{"compound": "Cu2MnHfS4", "space_group": "I-42m", "method": "DFT-r2SCAN", "sizes of spin moments (with spin-orbit coupling, Mn) [μB]": 4.14}
{"compound": "Rh5SnSi", "space_group": "P4/mmm", "method": "DFT-r2SCAN", "shear modulus [GPa]": 81.9, "Young's modulus [GPa]": 219, "Poisson ratio": 0.34, "density [g/cm³]": 10.6, "hydrostatic bulk modulus [GPa]": 221, "universal anisotropy index": 0.25}
{"compound": "K3NbBr2Cl6", "space_group": "C2/m", "method": "r²SCAN+rVV10 shifted to the HSE06 gap", "calculated onset above band gap [eV]": 0.21, "onset of direct absorption at 10 per μm [eV]": 3.33, "direct absorption at 589 nm [per μm]": 1.2, "efficiency of an ideal solar cell 0.5 μm thick by direct absorption [%]": 16.0}
{"compound": "Ni3Cr(PO4)4", "space_group": "Pm", "method": "r²SCAN+U", "electrons per atom (filled shells, Ni 3d)": 8.1, "band centre from the Fermi level (filled shells, Ni 3d) [eV]": -3.09, "electrons per atom (filled shells, Cr 3d)": 3.9, "band centre from the Fermi level (filled shells, Cr 3d) [eV]": -3.27, "electrons per atom (filled shells, P 3p)": 1.0, "band centre from the Fermi level (filled shells, P 3p) [eV]": -5.54}
{"compound": "Ca8AuP5", "space_group": "I-4", "method": "DFT-r2SCAN", "nearest neighbours (Ca–P) [Å]": 2.84, "nearest neighbours (Ca–Au) [Å]": 3.05}
{"compound": "LaVFe11 intermetallic", "space_group": "Imm2", "method": "DFT-r2SCAN", "states at the Fermi level per eV per atom of its element (La 5d)": 0.37, "states at the Fermi level per eV per atom of its element (La 4f)": 0.051, "states at the Fermi level per eV per atom of its element (V 3d)": 0.38, "states at the Fermi level per eV per atom of its element (Fe 3d)": 0.40}
{"compound": "La2Fe2Al intermetallic", "space_group": "P4/mbm", "method": "DFT-r2SCAN", "electrons per atom (filled shells, Al 3p)": 2.3, "band centre from the Fermi level (filled shells, Al 3p) [eV]": -1.84}
{"compound": "ThCuIn intermetallic", "space_group": "F-43m", "method": "DFT-r2SCAN", "colour CIELAB (L*)": 76, "colour CIELAB (a*)": -3, "colour CIELAB (b*)": 4, "colour CIELAB (C*)": 5}